DFT results

SiHCl3 adsorbate on the silicon-terminated (111) face of C54-structured TiSi2 already covered by 8.8 additional silicon atoms per square nanometer, 1.36 nm² of surface per periodic cell / rev-vdW-DF2 (remark: this method missed its lab check on clean surfaces; a pose with a barely broken bond is lower; an adsorbed state may be short-lived) / change in E_ads with respect to the pristine surface (positive = less strongly bound) -0.01 eV